Computed values

According to RPBE-D3//r2SCAN+rVV10, hexafluorobutadiene adsorbed on amorphous SiO2 with 4.1 OH per nm² (molecular adsorption, coverage 0.69 nm⁻²) (remark: the same calculation in r2SCAN+rVV10 missed its lab check; one small patch, and a learned potential made the glass; the surface is metastable, as it has a lower form) has an adsorption energy (negative if bound) of -0.52 eV.

At the RPBE-D3//r2SCAN+rVV10 level, pyridine adsorbed on Si(100)-(2×1), with one H on each dimer atom (molecular adsorption, coverage 0.85 nm⁻²) (remark: not checked against measurements) shows an adsorption energy (negative if bound) of -0.27 eV.

At the rev-vdW-DF2//r2SCAN+rVV10 level, adsorbed WCl₅ on a fluorinated α-Al₂O₃ (0001) surface carrying 15.3 bridging F atoms per nm² (molecular adsorption, coverage 0.73 nm⁻²) (remark: not checked against measurements) shows an adsorption energy (negative if bound) of -0.32 eV.